{"formula": "Na₂AlBO₄", "sg": "I4̄", "xc": "DD-r2SCANH", "computed direct gap Eg,dir [eV]": 8.841}
{"formula": "zinc tantalate", "sg": "C2", "case": "under biaxial strain of +1.2% in the (001) plane", "xc": "PET-MAD-S 1.6 (machine-learned potential)", "strain energy Es [meV atom⁻¹]": 2.674, "mean in-plane stress (negative in compression) [GPa]": 2.902}
{"formula": "TaWO₅", "sg": "C2/c", "xc": "HSE06 hybrid DFT", "computed band gap [eV]": 0.0}
{"formula": "LaSO", "sg": "Cmce", "xc": "HSE06 hybrid DFT", "computed direct gap Eg,dir [eV]": 3.134, "median optical transition energy [eV]": 8.156}